First-principles data

La2CuCdAs2O2 (P-4m2) was studied in DFT (r2SCAN), where its ratio of absorption cross-section to particle volume for a small sphere suspended in water at wavelengths of 400 to 700 nm equals 2.4 μm²/μm³ and its ratio of absorption cross-section to particle volume for a small sphere suspended in water at wavelengths of 700 to 1350 nm equals 11 μm²/μm³.

Within DFT (r2SCAN), TiPd4Sn (C2/m) is found to have a ratio of absorption cross-section to particle volume for a small sphere suspended in water at wavelengths of 400 to 700 nm of 10 μm²/μm³ and a ratio of absorption cross-section to particle volume for a small sphere suspended in water at wavelengths of 700 to 1350 nm of 4.7 μm²/μm³.

YNiAu (C2/m) was studied in DFT (r2SCAN), where its ratio of absorption cross-section to particle volume for a small sphere suspended in water at wavelengths of 400 to 700 nm equals 17 μm²/μm³ and its ratio of absorption cross-section to particle volume for a small sphere suspended in water at wavelengths of 700 to 1350 nm equals 5.0 μm²/μm³.

Within DFT (r2SCAN), Ta5Mo4Au (P4/mmm) is found to have a ratio of absorption cross-section to particle volume for a small sphere suspended in water at wavelengths of 400 to 700 nm of 12 μm²/μm³ and a ratio of absorption cross-section to particle volume for a small sphere suspended in water at wavelengths of 700 to 1350 nm of 4.0 μm²/μm³.

Within DFT (r2SCAN), Ca2Pd3Al9 (Cmcm) is found to have a ratio of absorption cross-section to particle volume for a small sphere suspended in water at wavelengths of 400 to 700 nm of 9.9 μm²/μm³ and a ratio of absorption cross-section to particle volume for a small sphere suspended in water at wavelengths of 700 to 1350 nm of 3.2 μm²/μm³.

Within DFT (r2SCAN), NiPt (I41/amd) is found to have a ratio of absorption cross-section to particle volume for a small sphere suspended in water at wavelengths of 400 to 700 nm of 14 μm²/μm³ and a ratio of absorption cross-section to particle volume for a small sphere suspended in water at wavelengths of 700 to 1350 nm of 2.9 μm²/μm³.

Ba3Au4Sn4 (Immm) was studied in DFT (r2SCAN), where its ratio of absorption cross-section to particle volume for a small sphere suspended in water at wavelengths of 400 to 700 nm equals 26 μm²/μm³ and its ratio of absorption cross-section to particle volume for a small sphere suspended in water at wavelengths of 700 to 1350 nm equals 6.7 μm²/μm³.

CaSc3Cu8 (P3m1) was studied in DFT (r2SCAN), where its ratio of absorption cross-section to particle volume for a small sphere suspended in water at wavelengths of 400 to 700 nm equals 23 μm²/μm³ and its ratio of absorption cross-section to particle volume for a small sphere suspended in water at wavelengths of 700 to 1350 nm equals 5.0 μm²/μm³.

HfPdCuAl (F-43m) was studied in DFT (r2SCAN), where its ratio of absorption cross-section to particle volume for a small sphere suspended in water at wavelengths of 400 to 700 nm equals 18 μm²/μm³ and its ratio of absorption cross-section to particle volume for a small sphere suspended in water at wavelengths of 700 to 1350 nm equals 5.1 μm²/μm³.

Mg2In3Bi4 (C2/m) was studied in r²SCAN+rVV10, where its ratio of absorption cross-section to particle volume for a small sphere suspended in water at wavelengths of 400 to 700 nm equals 9.0 μm²/μm³ and its ratio of absorption cross-section to particle volume for a small sphere suspended in water at wavelengths of 700 to 1350 nm equals 2.6 μm²/μm³.

Within DFT (r2SCAN), Ba3Cu4Al2 (C2/m) is found to have a ratio of absorption cross-section to particle volume for a small sphere suspended in water at wavelengths of 400 to 700 nm of 32 μm²/μm³ and a ratio of absorption cross-section to particle volume for a small sphere suspended in water at wavelengths of 700 to 1350 nm of 5.5 μm²/μm³.

Ta3Sb2S6 (P63/mcm) was studied in DFT (r2SCAN), where its ratio of absorption cross-section to particle volume for a small sphere suspended in water at wavelengths of 400 to 700 nm equals 12 μm²/μm³ and its ratio of absorption cross-section to particle volume for a small sphere suspended in water at wavelengths of 700 to 1350 nm equals 4.4 μm²/μm³.

Within DFT (r2SCAN), Lu2ReC2 (Pnma) is found to have a ratio of absorption cross-section to particle volume for a small sphere suspended in water at wavelengths of 400 to 700 nm of 14 μm²/μm³ and a ratio of absorption cross-section to particle volume for a small sphere suspended in water at wavelengths of 700 to 1350 nm of 6.4 μm²/μm³.

Within DFT (r2SCAN), Zr8Ta (I4/mmm) is found to have a ratio of absorption cross-section to particle volume for a small sphere suspended in water at wavelengths of 400 to 700 nm of 16 μm²/μm³ and a ratio of absorption cross-section to particle volume for a small sphere suspended in water at wavelengths of 700 to 1350 nm of 4.8 μm²/μm³.

BiInSe2 (R-3m) was studied in r²SCAN+rVV10, where its ratio of absorption cross-section to particle volume for a small sphere suspended in water at wavelengths of 400 to 700 nm equals 12 μm²/μm³ and its ratio of absorption cross-section to particle volume for a small sphere suspended in water at wavelengths of 700 to 1350 nm equals 2.1 μm²/μm³.

SrIrPdGa2 (P4/nmm) was studied in DFT (r2SCAN), where its ratio of absorption cross-section to particle volume for a small sphere suspended in water at wavelengths of 400 to 700 nm equals 22 μm²/μm³ and its ratio of absorption cross-section to particle volume for a small sphere suspended in water at wavelengths of 700 to 1350 nm equals 5.7 μm²/μm³.

Within DFT (r2SCAN), Sc2PtAl (P4/mmm) is found to have a ratio of absorption cross-section to particle volume for a small sphere suspended in water at wavelengths of 400 to 700 nm of 18 μm²/μm³ and a ratio of absorption cross-section to particle volume for a small sphere suspended in water at wavelengths of 700 to 1350 nm of 5.3 μm²/μm³.

Within DFT (r2SCAN), ZnNb6Te8 (P-3) is found to have a ratio of absorption cross-section to particle volume for a small sphere suspended in water at wavelengths of 400 to 700 nm of 10 μm²/μm³ and a ratio of absorption cross-section to particle volume for a small sphere suspended in water at wavelengths of 700 to 1350 nm of 3.0 μm²/μm³.

Ag2ZnAl (Cm) was studied in DFT (r2SCAN), where its ratio of absorption cross-section to particle volume for a small sphere suspended in water at wavelengths of 400 to 700 nm equals 12 μm²/μm³ and its ratio of absorption cross-section to particle volume for a small sphere suspended in water at wavelengths of 700 to 1350 nm equals 4.2 μm²/μm³.

YZnSn2 (P4/mmm) was studied in DFT (r2SCAN), where its ratio of absorption cross-section to particle volume for a small sphere suspended in water at wavelengths of 400 to 700 nm equals 13 μm²/μm³ and its ratio of absorption cross-section to particle volume for a small sphere suspended in water at wavelengths of 700 to 1350 nm equals 3.3 μm²/μm³.

Within r²SCAN+rVV10, Ca2InBi3 (C2/c) is found to have a ratio of absorption cross-section to particle volume for a small sphere suspended in water at wavelengths of 400 to 700 nm of 19 μm²/μm³ and a ratio of absorption cross-section to particle volume for a small sphere suspended in water at wavelengths of 700 to 1350 nm of 4.4 μm²/μm³.

Within DFT (r2SCAN), WPd4Pt (P2/m) is found to have a ratio of absorption cross-section to particle volume for a small sphere suspended in water at wavelengths of 400 to 700 nm of 10 μm²/μm³ and a ratio of absorption cross-section to particle volume for a small sphere suspended in water at wavelengths of 700 to 1350 nm of 2.8 μm²/μm³.

Within DFT (r2SCAN), MgNi5Ga4 (P4/mmm) is found to have a ratio of absorption cross-section to particle volume for a small sphere suspended in water at wavelengths of 400 to 700 nm of 24 μm²/μm³ and a ratio of absorption cross-section to particle volume for a small sphere suspended in water at wavelengths of 700 to 1350 nm of 8.5 μm²/μm³.

Within DFT (r2SCAN), La2PtCu (Amm2) is found to have a ratio of absorption cross-section to particle volume for a small sphere suspended in water at wavelengths of 400 to 700 nm of 22 μm²/μm³ and a ratio of absorption cross-section to particle volume for a small sphere suspended in water at wavelengths of 700 to 1350 nm of 6.9 μm²/μm³.

Hg2TeI (Ima2) was studied in r²SCAN+rVV10, where its ratio of absorption cross-section to particle volume for a small sphere suspended in water at wavelengths of 400 to 700 nm equals 15 μm²/μm³ and its ratio of absorption cross-section to particle volume for a small sphere suspended in water at wavelengths of 700 to 1350 nm equals 5.8 μm²/μm³.

Y2P (Pnma) was studied in DFT (r2SCAN), where its ratio of absorption cross-section to particle volume for a small sphere suspended in water at wavelengths of 400 to 700 nm equals 18 μm²/μm³ and its ratio of absorption cross-section to particle volume for a small sphere suspended in water at wavelengths of 700 to 1350 nm equals 7.2 μm²/μm³.

Ba3In3Al2 (Cmcm) was studied in DFT (r2SCAN), where its ratio of absorption cross-section to particle volume for a small sphere suspended in water at wavelengths of 400 to 700 nm equals 14 μm²/μm³ and its ratio of absorption cross-section to particle volume for a small sphere suspended in water at wavelengths of 700 to 1350 nm equals 4.6 μm²/μm³.

Within DFT (r2SCAN), Pa2ZnAl3 (P63/mmc) is found to have a ratio of absorption cross-section to particle volume for a small sphere suspended in water at wavelengths of 400 to 700 nm of 14 μm²/μm³ and a ratio of absorption cross-section to particle volume for a small sphere suspended in water at wavelengths of 700 to 1350 nm of 3.6 μm²/μm³.

Within DFT (r2SCAN), CuAgIn4 (I4/mcm) is found to have a ratio of absorption cross-section to particle volume for a small sphere suspended in water at wavelengths of 400 to 700 nm of 7.5 μm²/μm³ and a ratio of absorption cross-section to particle volume for a small sphere suspended in water at wavelengths of 700 to 1350 nm of 2.2 μm²/μm³.

Within DFT (r2SCAN), Ca3Zn7Ga4 (C2/m) is found to have a ratio of absorption cross-section to particle volume for a small sphere suspended in water at wavelengths of 400 to 700 nm of 14 μm²/μm³ and a ratio of absorption cross-section to particle volume for a small sphere suspended in water at wavelengths of 700 to 1350 nm of 3.7 μm²/μm³.

Within DFT (r2SCAN), filled skutterudite GdFe4P12 is found to have a ratio of absorption cross-section to particle volume for a small sphere suspended in water at wavelengths of 400 to 700 nm of 4.9 μm²/μm³ and a ratio of absorption cross-section to particle volume for a small sphere suspended in water at wavelengths of 700 to 1350 nm of 1.2 μm²/μm³.

W3Mo3Al2 (R32) was studied in DFT (r2SCAN), where its ratio of absorption cross-section to particle volume for a small sphere suspended in water at wavelengths of 400 to 700 nm equals 9.2 μm²/μm³ and its ratio of absorption cross-section to particle volume for a small sphere suspended in water at wavelengths of 700 to 1350 nm equals 3.5 μm²/μm³.